DFT results

B3LYP-D4/C-PCM with no outer waters predicts that [Ce(NH3)(OH)(H2O)7]³⁺ in aqueous solution (capped square antiprismatic, singlet) has a r(Ce–NH₃) of 2.548 Å, a bond length R(Ce–OH) of 2.058 Å, a shortest Ce–O(aqua) bond length of 2.500 Å and a longest Ce–OH2 bond length of 2.586 Å.